Calculated properties

[DFT (r2SCAN)] V6FeRu (Pm-3): elastic stiffness C11 = 375 GPa, elastic stiffness C12 = 123 GPa, elastic stiffness C44 = 66.0 GPa
[DFT (r2SCAN)] Rh₃Fe₂Mg (P4/mmm): elastic stiffness C11 = 302 GPa, elastic stiffness C12 = 132 GPa, elastic stiffness C13 = 116 GPa, elastic stiffness C33 = 263 GPa, elastic stiffness C44 = 109 GPa, elastic stiffness C66 = 111 GPa
[r²SCAN+U] Mn₄CoO₈ (C2/m): Co 3d electron count per atom (filled states) = 7.2, occupied Co 3d band centre relative to E_F = -3.79 eV, Mn 3d electron count per atom (filled states) = 4.9, occupied Mn 3d band centre relative to E_F = -5.07 eV, O 2p electron count per atom (filled states) = 5.0, occupied O 2p band centre relative to E_F = -4.99 eV
[r²SCAN+rVV10] Ba5ScS6 (C2/m): formation energy per atom = -2.31 eV per atom
[r²SCAN+U] MgCrPuO6 (P-31c): net magnetic moment μ = 0.44 μ_B/atom
[DFT (r2SCAN)] cubic ZrMgF₆: mean net atomic charge of Mg from Bader analysis = 1.81 e, mean net atomic charge of Zr from Bader analysis = 2.92 e, mean net atomic charge of F from Bader analysis = -0.79 e
[r²SCAN+rVV10] Ra3TiS5 (I4/mcm): formation energy per atom = -2.15 eV per atom
[DFT (r2SCAN)] ScFePd6 (P4/mmm): reflectivity at 450 nm = 64 %, reflectivity at 550 nm = 57 %, reflectivity at 633 nm = 51 %, reflectivity at 650 nm = 51 %
[DFT (r2SCAN)] Cr₂TaSi₆ (C222): log-log slope of magnetic moment versus volume = 6.22, bulk modulus −V(∂P/∂V) = 188 GPa
[DFT (r2SCAN)] Nb12PtZn3 (Pmmm): spectral width of the hyperbolic regime = 0.00 eV, avg. Im ε_inter for λ from 800 to 2500 nm = 65
[r²SCAN+rVV10] NpCl4 (C2/m): net magnetic moment μ = 0.60 μ_B/atom
[DFT (r2SCAN)] Zr₅As₃S (P6₃/mcm): mean net atomic charge of Zr from Bader analysis = 1.31 e, mean net atomic charge of As from Bader analysis = -1.71 e, mean net atomic charge of S from Bader analysis = -1.46 e
[DFT (r2SCAN)] Al₄RhSr (Pmma): interband ε_2 at 3 eV = 16, interband ε_2 at 5 eV = 7.3
[DFT (r2SCAN)] BaAu2Si2 (P4/nmm): mean Bader basin volume V_Bader of Ba = 23.9 Å^3, mean Bader basin volume V_Bader of Au = 24.4 Å^3, mean Bader basin volume V_Bader of Si = 16.9 Å^3
[DFT (r2SCAN)] KAlH4 (I41/a): hull distance = 0.0 meV/atom, cohesive energy per atom = 2.57 eV per atom, mass density = 1.29 g/cc; vs measured: KAlH4 (phase not stated): density 1.28 g/cm³ (experimental density, tetragonal)
[DFT (r2SCAN)] Tl2Sr3O6 (Pbam): Tl 6s electron count per atom (filled states) = 0.9, band center ε_6s − E_VBM of occupied Tl states = -5.02 eV, Tl 6p electron count per atom (filled states) = 0.8, band center ε_6p − E_VBM of occupied Tl states = -2.42 eV, O 2p electron count per atom (filled states) = 5.1, band center ε_2p − E_VBM of occupied O states = -1.48 eV
[r²SCAN+rVV10 shifted to the HSE06 gap] UAg₂Cs₂Se₄ (C2/m): refractive index (589 nm, nearly ⊥ ab plane) = 2.37, refractive index along the b axis at 589 nm = 2.63, refractive index at 589 nm for light polarized at 9° to a = 2.64
[DFT (r2SCAN)] SnHfNi₂ (P6₃/mmc) (remark: metallic, and in good metals electrons carry most of the heat): B/G ratio = 2.15, v_l = 4.93 km s⁻¹, shear-wave speed c_s = 2.64 km s⁻¹, mean sound velocity v_m = 2.95 km s⁻¹, Debye temperature T_D = 351 K, theoretical minimum κ_L = 0.91 W/(m·K); vs measured: SnHfNi2 (Heusler, Fm-3m): Debye temperature 280 K
[DFT (r2SCAN)] SnRu₅Ta₄ (P4/mmm): interband ε_2 at 0.5 eV = 65, interband ε_2 at 0.75 eV = 43, interband ε_2 at 1 eV = 30, interband ε_2 at 1.25 eV = 20, interband ε_2 at 1.5 eV = 14, interband ε_2 at 2 eV = 20
[DFT (r2SCAN)] Al₄TiSc (F4̄3m): density of states at the Fermi level = 0.42 per eV per atom
[DFT (r2SCAN)] EuPb₄Sb₃O₁₃ (Cm): electron effective mass in a direction tilted 8 degrees from the a axis = 42 m_0
[r²SCAN+rVV10] Li6ZnI8 (Fm-3m): splitting of the top two valence bands = 0.00 eV
[DFT (r2SCAN)] Pd₂Nb₅ (I4/mmm): Nb 4d electron count per atom (filled states) = 4.2, occupied Nb 4d band centre relative to E_F = -1.91 eV, Pd 4d electron count per atom (filled states) = 9.2, occupied Pd 4d band centre relative to E_F = -3.54 eV
[DFT (r2SCAN)] Pd₄YSi (Cmmm): maximum ρλ over the transport axes = 20.9 ×10⁻¹⁶ Ω m²